Crystal	Symmetry	Case	Functional	Remark	Result
rutile stannic oxide	P4$_2$/mnm	vacancy-assisted diffusion of substitutional strontium on tin sites, 6- charge state	r²SCAN	The guest and the vacancy have formal charges of one sign, so they may repel, and be kept together only by the definition	migration barrier (in all three dimensions) 2.54 eV
SiC	-	Sn migration by the vacancy mechanism, 4H, on Si's site, paired with a vacancy of Si, charge -2, unpaired electrons: 2	RPA+ on r2SCAN's orbitals	r2SCAN's gap at that k-point is only 0.49 eV in one structure, and the RPA is unsure at small gaps; The program warned of lost_moment; this method missed its lab check	migration barrier (within the (0 0 1) plane) 2.93 eV